Calculated properties

Mo [Im-3m], step along [-111] on the (211) surface, unreconstructed, one layer high, from the vicinal (523) surface with terraces 11.1 Å wide
functional: DFT-PBEsol
remark: such dipoles came out smaller than the few measured ones
step-edge dipole p_step per unit cell along the step (positive if the work function drops): -0.047 D

Ir [Fm-3m], [011]-oriented step edge on the (100) face, unreconstructed, one layer high, from the vicinal (11 -1 1) surface with terraces 14.9 Å wide
functional: RPBE on rescaled PBEsol geometries
remark: such dipoles came out smaller than the few measured ones
step-edge dipole p_step per unit cell along the step (positive if the work function drops): 0.123 D

Ru [P6_3/mmc], ledge along [-12-10] characteristic of vicinal planes tilted towards (0001) from the (10-11) face, unreconstructed, terrace ending in a close pair of planes, one layer high, from the vicinal (20-23) surface with terraces 10.8 Å wide, second lowest-energy edge termination in PBEsol, whose least coordinated atom is Ru with 7 neighbours
functional: r²SCAN+rVV10 on rescaled PBEsol geometries
remark: run without spin, though a magnetic state lies lower; such dipoles came out smaller than the few measured ones
step-edge dipole p_step per unit cell along the step (positive if the work function drops): 0.203 D

NiAl [Pm-3m], step along [010] on the Al-ended (100) surface, unreconstructed, one layer high, from the vicinal (501) surface with terraces 14.3 Å wide, lowest-energy edge termination in PBEsol at midway chemical potentials, whose least coordinated atom is Al with 8 neighbours, with 0.5 fewer Al atoms per period than the crystal and its terraces would have
functional: r²SCAN+rVV10 on rescaled PBEsol geometries
remark: such dipoles came out smaller than the few measured ones
step-edge dipole p_step per unit cell along the step (positive if the work function drops): -0.164 D